DFT results

formula, space group, method, magnetic moment per atom [Bohr magnetons per atom]
PbNi3Sn4O12, Im-3, PBE+U, 0.3